{"formula": "SiO2/Si(001)", "case": "Si atom (bonded to 1 H at 1.45 Å, 1 O at 1.66 Å and 2 Si at 2.34 to 2.36 Å; bonded to the added H; 0.7 Å into the Si from the interface) at a regular Si-Si bond with added 2 H (charge 0; 1.2 Å into the amorphous SiO2 from the interface) in a stack", "xc": "HSE06 ΔSCF", "remark": "atoms' shifts narrowly missed their lab check; one small model of the interface; the frozen core made Si's shifts 12% too large in test molecules", "Si 2p core-level shift (CLS) referenced to the same atom in the defect-free cell [eV]": -0.08}
{"formula": "SiO2 on the polar faces of 4H-SiC", "case": "Si atom (bonded to 2 O at 1.59 to 1.92 Å and 2 C at 1.86 to 1.87 Å; 1.9 Å from the defect's centre; 0.6 Å into the 4H-SiC from the interface at the Si face (0001) of 4H-SiC) at a C vacancy (charge +2; 1.3 Å into the 4H-SiC from the interface at the Si face (0001) of 4H-SiC) in a stack", "xc": "PBEsol ΔSCF on HSE06 geometries", "remark": "atoms' shifts narrowly missed their lab check; one small model of the interface; atoms move off their sites; the frozen core made Si's shifts 12% too large in test molecules", "Si 2p core-level shift (CLS) referenced to the average binding energy inside the 4H-SiC with the defect absent [eV]": 2.43, "Si 2p core-level shift in the initial-state approximation, relative to the average for atoms inside the 4H-SiC in the absence of the defect [eV]": 2.08, "Si 2p CLS, final-state part (ref. mean line inside defect-free 4H-SiC) [eV]": 0.35}
{"formula": "ZrO2/SiO2 (IL)/Si(001)", "case": "Si atom (bonded to 3 Si at 2.35 to 2.42 Å; 0.0 Å from the defect's centre; 0.4 Å into the Si from the Si/SiO2 interface at the channel's lower face) at a Si dangling bond (backed by three Si) (charge -1; 0.4 Å into the Si from the Si/SiO2 interface at the channel's lower face) in a stack", "xc": "r²SCAN ΔSCF on HSE06 geometries", "remark": "atoms' shifts narrowly missed their lab check; one small model of the interface; the frozen core made Si's shifts 12% too large in test molecules", "Si 2p core-level shift (CLS) referenced to the same atom in the defect-free cell [eV]": -1.42}
{"formula": "Si2N2O/Si(001)", "case": "Si atom (bonded to 1 O at 1.66 Å and 3 Si at 2.41 to 2.47 Å; 1.4 Å from the defect's centre; 0.6 Å into the Si from the interface) at an O vacancy (charge 0; 0.1 Å into the Si from the interface) in a stack", "xc": "HSE06 ΔSCF", "remark": "atoms' shifts narrowly missed their lab check; one small model of the interface; the frozen core made Si's shifts 12% too large in test molecules", "Si 2p core-level shift (CLS) referenced to the same atom in the defect-free cell [eV]": -0.52}
{"formula": "Si3N4/Al0.25Ga0.75N stack with interfaces on the polar Al0.25Ga0.75N faces", "case": "Si atom (bonded to 3 N at 1.73 to 1.78 Å and 1 Si at 2.44 Å; 1.4 Å from the defect's centre; 4.8 Å into the amorphous Si3N4 from the interface at the N face (000-1) of Al0.25Ga0.75N) at an N vacancy (charge +1; 5.3 Å into the amorphous Si3N4 from the interface at the N face (000-1) of Al0.25Ga0.75N) in a stack", "xc": "PBEsol ΔSCF on HSE06 geometries", "remark": "atoms' shifts narrowly missed their lab check; one small model of the interface; includes a wider rearrangement of the stack; the frozen core made Si's shifts 12% too large in test molecules", "Si 2p core-level shift (CLS) referenced to the same atom in the defect-free cell [eV]": -0.34, "initial-state contribution to the Si 2p core-level shift relative to the same atom without the defect [eV]": 0.06, "final-state (screening) contribution to the Si 2p binding energy shift relative to the same atom in the defect-free structure [eV]": -0.40}
{"formula": "SiO2 on Si3N4", "case": "Si atom (bonded to 4 N at 1.66 to 1.84 Å; 2.9 Å from the defect's centre; 4.5 Å into the amorphous Si3N4 from the other interface) at a Si dangling bond (backed by three N) with Sb in place of the Si (charge 0; 6.6 Å into the amorphous Si3N4 from the interface) in a stack", "xc": "HSE06 ΔSCF", "remark": "atoms' shifts narrowly missed their lab check; one small model of the interface; the frozen core made Si's shifts 12% too large in test molecules", "Si 2p core-level shift (CLS) referenced to the same atom in the defect-free cell [eV]": -0.22}
{"formula": "SiO2 on Si0.75Ge0.25(001) strained to Si", "case": "Si atom (bonded to 3 Si at 2.34 to 2.44 Å; 2.1 Å from the defect's centre; 4.9 Å into the Si0.75Ge0.25 from the interface) at a Ge vacancy (charge -2; 6.3 Å into the Si0.75Ge0.25 from the interface) in a stack", "xc": "HSE06 ΔSCF", "remark": "atoms' shifts narrowly missed their lab check; one small model of the interface; the alloy is an ordered stand-in; the frozen core made Si's shifts 12% too large in test molecules; not converged with the cell's size", "Si 2p core-level shift (CLS) referenced to the same atom in the defect-free cell [eV]": -1.19}
{"formula": "zinc-blende BN", "case": "complex of a silicon-on-boron substitution and an oxygen-on-nitrogen substitution (SiB–ON), charge 0, atom: Si with 1 O at 1.68 Å, 3 N at 1.73 to 1.91 Å and 1 B at 2.05 Å, part of the defect", "xc": "HSE06 ΔSCF on r²SCAN geometries", "remark": "such values missed their lab check; the frozen core may make Si's shifts 10 to 20% too large", "Si 2p core-level binding energy shift relative to substitutional Si on the B site in charge state +1 [eV]": -1.74}